ωB97M-V//ωB97X-D3(BJ) predicts that the gas-phase dissociation FeCpH⁻ → FeCp + H⁻ (remark: not checked against measurements; a ground state's spin is unsure) has an energy of dissociation at 0 K of 3.34 eV. ωB97M-V//ωB97X-D3(BJ) gives the gas-phase dissociation AlH(SMe)⁺ → Al(SMe) + H⁺ (remark: not checked against measurements) an energy of dissociation at 0 K of 8.31 eV. ωB97M-V//ωB97X-D3(BJ) predicts that the gas-phase dissociation CF2I2⁻ → CF2I⁻ + I (remark: not checked against measurements) has an energy of dissociation at 0 K of 1.09 eV. ωB97M-V//ωB97X-D3(BJ) gives the gas-phase unimolecular decomposition of the SiH2FBr cation to SiH2Br + F⁺ (remark: not checked against measurements) an energy of dissociation at 0 K of 13.19 eV. ωB97M-V//ωB97X-D3(BJ) gives the gas-phase dissociation AcOEt⁺ → CH3C(O)OCH2 + CH3⁺ (parent molecule: ethyl acetate) (remark: not checked against measurements; a structure keeps a stray imaginary mode) an energy of dissociation at 0 K of 3.64 eV. ωB97M-V//ωB97X-D3(BJ) predicts that the gas-phase dissociation Hdmamp⁺ → CH3C(CH2)(CH3)OH + NMe2⁺ (parent molecule: 1-dimethylamino-2-methyl-2-propanol) (remark: not checked against measurements; a ground state's spin is unsure; the ion is taken intact, though it has a lower isomer) has an energy of dissociation at 0 K of 4.76 eV. ωB97M-V//ωB97X-D3(BJ) predicts that the gas-phase dissociation AlMeI2⁻ → AlI2 + CH3⁻ (remark: not checked against measurements) has an energy of dissociation at 0 K of 4.55 eV. ωB97M-V//ωB97X-D3(BJ) gives the gas-phase dissociation HfF(NMe2)2⁺ → Hf(NMe2)2⁺ + F (remark: not checked against measurements) an energy of dissociation at 0 K of 6.57 eV. ωB97M-V//ωB97X-D3(BJ) predicts that the gas-phase dissociation ZrCl3(OPh)⁺ → ZrCl2(OPh)⁺ + Cl (remark: not checked against measurements) has an energy of dissociation at 0 K of 3.68 eV. ωB97M-V//ωB97X-D3(BJ) predicts that the gas-phase dissociation Ti(NMe2)⁺ → Ti + NMe2⁺ (remark: not checked against measurements; a ground state's spin is unsure; the ion is taken intact, though it has a lower isomer) has an energy of dissociation at 0 K of 5.69 eV. ωB97M-V//ωB97X-D3(BJ) gives the gas-phase dissociation Ni(CO)3(py)⁺ → Ni(CO)3⁺ + pyridine (py: pyridine) (remark: not checked against measurements; far from the other functionals; the double hybrid and the other functionals disagree) an energy of dissociation at 0 K of 1.81 eV. ωB97M-V//ωB97X-D3(BJ) predicts that the gas-phase dissociation SiMe2I⁺ → SiMeI + CH3⁺ (remark: not checked against measurements) has an energy of dissociation at 0 K of 5.53 eV. ωB97M-V//ωB97X-D3(BJ) predicts that the gas-phase dissociation Ta(NEtMe)2⁻ → Ta(NEtMe) + NEtMe⁻ (remark: not checked against measurements; a ground state's spin is unsure) has an energy of dissociation at 0 K of 3.43 eV. ωB97M-V//ωB97X-D3(BJ) predicts that the breakup of free RhH(PF3)2⁺ into the PF3⁺ fragment ion and its neutral partner RhH(PF3) (remark: not checked against measurements) has an energy of dissociation at 0 K of 4.93 eV. ωB97M-V//ωB97X-D3(BJ) gives the gas-phase dissociation AlCl(NMe2)⁺ → Al(NMe2)⁺ + Cl (remark: not checked against measurements) an energy of dissociation at 0 K of 3.91 eV. ωB97M-V//ωB97X-D3(BJ) predicts that the gas-phase unimolecular decomposition of the WFCl4 cation to WFCl3 + Cl⁺ (remark: not checked against measurements) has an energy of dissociation at 0 K of 7.11 eV. ωB97M-V//ωB97X-D3(BJ) gives the gas-phase unimolecular decomposition of the CoF4 cation to CoF3 + F⁺ (remark: not checked against measurements; the double hybrid and the other functionals disagree; a ground state's spin is unsure) an energy of dissociation at 0 K of 4.78 eV. ωB97M-V//ωB97X-D3(BJ) predicts that the gas-phase dissociation BH(NEt2)⁺ → B(NEt2) + H⁺ (remark: not checked against measurements) has an energy of dissociation at 0 K of 10.38 eV. ωB97M-V//ωB97X-D3(BJ) predicts that the gas-phase dissociation of the weakly bound complex GaH3(AsH3)⁻ into GaH2(AsH3) and H⁻ (remark: not checked against measurements) has an energy of dissociation at 0 K of 3.20 eV. ωB97M-V//ωB97X-D3(BJ) gives the gas-phase dissociation (SiMe2OMe)2O⁺ (rearranged) → CH3OSi(CH3)2OSi(CH3)2OCH2 + H⁺ (parent molecule: 1,3-dimethoxytetramethyldisiloxane) (remark: not checked against measurements) an energy of dissociation at 0 K of 8.97 eV. ωB97M-V//ωB97X-D3(BJ) predicts that the gas-phase dissociation ZnCl(OtBu)⁺ → ZnCl + OtBu⁺ (rearranged) (remark: not checked against measurements) has an energy of dissociation at 0 K of 0.21 eV. ωB97M-V//ωB97X-D3(BJ) predicts that Te(OH)2⁻ formation by gas-phase elimination of atomic O from TeO(OH)2⁻ (remark: not checked against measurements) has an energy of dissociation at 0 K of 4.21 eV. ωB97M-V//ωB97X-D3(BJ) predicts that the gas-phase dissociation ScCl3(NHMe2)⁻ → ScCl2(NHMe2) + Cl⁻ (remark: not checked against measurements) has an energy of dissociation at 0 K of 2.38 eV. ωB97M-V//ωB97X-D3(BJ) gives the gas-phase dissociation TiF3(NMe2)⁻ → TiF3 + NMe2⁻ (remark: not checked against measurements) an energy of dissociation at 0 K of 3.79 eV. ωB97M-V//ωB97X-D3(BJ) predicts that the gas-phase unimolecular decomposition of the HOF cation to OF + H⁺ (remark: not checked against measurements) has an energy of dissociation at 0 K of 5.07 eV. ωB97M-V//ωB97X-D3(BJ) gives the gas-phase unimolecular decomposition of the TeOBr cation to TeO + Br⁺ (remark: not checked against measurements) an energy of dissociation at 0 K of 4.60 eV. ωB97M-V//ωB97X-D3(BJ) gives the gas-phase dissociation Rh(C5Me5)(cod)⁺ → Rh(cod)⁺ + C5Me5 (cod: 1,5-cyclooctadiene) (remark: not checked against measurements) an energy of dissociation at 0 K of 3.91 eV. ωB97M-V//ωB97X-D3(BJ) gives the gas-phase dissociation GaFI⁺ → GaF + I⁺ (remark: not checked against measurements) an energy of dissociation at 0 K of 2.80 eV. ωB97M-V//ωB97X-D3(BJ) predicts that the gas-phase dissociation Ru(Me-amd)2⁺ → Ru(Me-amd) + Me-amd⁺ (rearranged) (Me-amd: N,N'-dimethylacetamidinato) (remark: not checked against measurements; a ground state's spin is unsure) has an energy of dissociation at 0 K of 6.39 eV. ωB97M-V//ωB97X-D3(BJ) predicts that the gas-phase dissociation Ir(EtCp)⁺ → Ir + EtCp⁺ (remark: not checked against measurements; includes a large, rough spin-orbit shift; a ground state's spin is unsure) has an energy of dissociation at 0 K of 4.64 eV. ωB97M-V//ωB97X-D3(BJ) gives the gas-phase dissociation NbF5(CO)⁺ (rearranged) → NbF5 + CO⁺ (remark: not checked against measurements) an energy of dissociation at 0 K of 2.67 eV. ωB97M-V//ωB97X-D3(BJ) predicts that the gas-phase dissociation ZrCp2Cl2⁻ → ZrCpCl2⁻ + Cp (remark: not checked against measurements; a ground state's spin is unsure) has an energy of dissociation at 0 K of 3.80 eV.